Simulation summary

r2SCAN run on Ta5Ru6Rh (Immm, no. 71), dilute-limit Re incorporation finished: Re solution energy E_sol = -0.35 eV, solution enthalpy ΔH_sol of Re at the solid solubility limit = 0.13 eV, ΔV_rel(Re) = 0.9 Å3
r2SCAN run on GaTi8N4 (I4/m, no. 87), dilute-limit Re incorporation finished: Re solution energy E_sol = -0.84 eV, solution enthalpy ΔH_sol of Re at the solid solubility limit = -0.26 eV, ΔV_rel(Re) = -3.2 Å3
r2SCAN run on Hf2Nb2Rh (I4/mmm, no. 139), dilute-limit Re incorporation finished: Re solution energy E_sol = -1.04 eV, solution enthalpy ΔH_sol of Re at the solid solubility limit = 0.00 eV, ΔV_rel(Re) = -4.7 Å3